Cu2InGaTe4 in I-42m, (101) surface, ending in half a plane of In over Te; r2SCAN+rVV10; surface energy: 0.67 J/m2
rhombohedral Zr2AsTe2 in R-3m, rhombohedral; r2SCAN+rVV10; nearest neighbours (Zr–As): 2.72 Å; nearest neighbours (Zr–Te): 2.90 Å
monoclinic Ni3GeS4 in C2, monoclinic, (100) surface plane, top layer NiGe, then S, from the bulk band edges; DFT-r2SCAN; electron affinity: 4.48 eV
orthorhombic PBr7 in Pnma, orthorhombic, (111) surface plane, top layer Br, then Br and 2 Br; r2SCAN+rVV10; filled surface states above valence top: 0.29 eV; tensile surface stress averaged over directions: 0.2 N/m